Crystal & Space group & System & Theory & Remark & Result \\
\hline
hexagonal La2O3 & P-3m1 & N on O's site, net spin 0 μB at charge +5 and 1 μB at charge +4 & HISS + one-dimensional multiphonon theory with HSE06 coupling & an unsure charge correction; the host also self-traps holes; the repulsion is overstated; such values missed their lab check badly, and real capture can be far faster & σ$_p$ (direct multiphonon, 300 K, q = +4) 1.1e-22 cm² \\
sapphire (Al$_2$O$_3$) & - & complex formed by a silicon-for-aluminum substitution and a vacant aluminum site, C3 geometry, q = 0 & RPBE at r2SCAN's lattice & - & mean Si–O distance (defect Si to 3 O neighbours) 1.767 angstrom \\
SiH$_4$(a) → SiH$_3$(a) + H(a) on Si-terminated Mo$_3$Si(110) predosed to a coverage of 6.7 I atoms/nm² & - & surface cell area 1.35 nm² & rev-vdW-DF2 & this method missed its lab check on clean surfaces' barriers; the layer rearranges into a higher form than its reference, and a lower one may exist; it binds differently on the clean surface & transition-state energy relative to that on the clean surface, both referenced to the gas phase 1.86 eV \\
FeF$_3$(01-12), fivefold site & - & reaction Fe* + 3 F* + HBr(g) → Fe vacancy + FeF2Br(g) + HF(g) at a top Fe atom (originally bonded to 5 F), 1.33 nm² surface cell & HSE06-D3(BJ)//r2SCAN+rVV10 & r2SCAN+rVV10 missed its lab check on which materials etch & overall reaction energy, normalised to the number of atoms removed 3.93 eV \\
Zn(11-20) surface & P6$_3$/mmc, No. 194 & relaxed 15.7 Å slab, p(1×1), cut across a 1.30 Å interplanar gap, Zn at 2.40 Å depth below the outermost atom, on one slab face & r2SCAN & may depend on the slab's thickness & atomic displacement along the outward surface normal from the bulk-truncated position -0.03 angstrom; lateral displacement from the bulk site, lower of 2 distinct values 0.23 angstrom; lateral displacement from the bulk site, the higher of its 2 distinct values 0.27 angstrom; q$_{Bader}$ -0.01 e; smaller of the 2 distinct shortest Zn–Zn distances 2.542 angstrom; larger of the 2 distinct shortest Zn–Zn distances 2.553 angstrom \\
Si0.5Ge0.5(100)-(2×1), with one F on each dimer atom & - & etch step (*Ge)2(*SiF)GeF + F2(g) → (*Ge)(*SiF)GeF2 + *GeF (F2 breaking the Ge-Ge back bond), 1.22 nm² cell & HSE06-D3(BJ)//r2SCAN+rVV10 & not checked against measurements; one random arrangement of the alloy & adsorption energy before reaction (negative if bound) -0.04 eV \\
initially bare monoclinic WO3(001), after replacing 0.9 O per nm² by 2 F each & - & 1.08 nm² cell & r2SCAN+rVV10 & - & ⟨q$_{Bader}$⟩ before modification, surface W sites taking up 1 added F 3.17 e; mean net atomic charge (Bader) after modification, surface W with 1 added F neighbors 3.17 e; mean d(W–O) of intact back bonds, pre-modification, surface W receiving 1 added F 1.872 angstrom; mean interatomic distance along intact W–O back bonds in the modified surface, for surface W binding 1 added F 1.867 angstrom \\
added Li atom in a-Ta$_{36}$Si$_{14}$N$_{50}$ & - & largest-void insertion with ionic relaxation, mean of the per-site values & r2SCAN & this method missed its lab check; a learned potential made the glass; the glass settled further at some sites; an estimate, as the glass settled further at some sites; other atoms move most in some hops; single hops understate the barrier to diffusion & E$_{sol}$(TS) of the lowest-barrier hop, ref. bulk Li 0.45 eV \\
Ti-for-Si substitution near the Si$_4$O$_5$N$_2$/Si(001) interface & - & at a depth of 1.5 Å in amorphous Si$_4$O$_5$N$_2$ from interface 2, with 1 N and 3 O nearest neighbors & TASK & one site in one model; one charge is only metastable; the same calculation in HSE06 missed its lab check & thermodynamic charge-state transition energy (0/-1) from the top of the silicon valence band 1.63 eV \\
OsAl & Pm-3m & Cu on Os's site, rich limits set by the pure elements or spontaneous vacancies, ignoring other compounds & PBEsol on r2SCAN geometries & not checked against measurements & dissolution energy of Cu from bulk Cu (Os-rich) 0.06 eV; dissolution energy of Cu from bulk Cu (Al-rich) -0.64 eV \\
perovskite CaTiO3 with 1 Bi for Ca and 1 Na for Ca in 8 formula units & - & lowest arrangement found, stress-free, space group Pm, pseudocubic axes a ≤ b ≤ c & r2SCAN+rVV10 & not checked against measurements; the perovskite cell's tilts and polarity may come from its cation order; includes local shifts around the defects & average polar displacement of Ti along a 0.000 angstrom; average b-axis polar displacement of titanium atoms 0.024 angstrom; average polar displacement of Ti along c 0.061 angstrom \\
amorphous gallium zinc oxide with an atomic Ga:Zn ratio of 1:1 & - & O atom (bonded to 2 Ga and 1 Zn; 3.96 Å from the defect) at interstitial H (charge +1; as a hydroxyl; nearest metals Zn at 2.4 Å, Ga at 2.4 Å, Zn at 2.4 Å, Ga at 2.6 Å and Zn at 3.0 Å) & r2SCAN & such values missed their lab check; a learned potential made the glass & C_Q(¹⁷O) 4.66 MHz; asymmetry parameter η of the electric field gradient tensor 0.47 \\